Calculated properties

B20 FeGe in P213, cubic | PBEsol | theoretical density: 8.79 g/cm³ | E_hull (compound itself excluded from the hull): 13 meV/atom | electronic density of states at the Fermi level N(E_F): 0.78 per eV per atom
Ag2HgGeS4 in I-4 | HSE06 | calculated smallest direct band-gap energy E_g,dir: 1.57 eV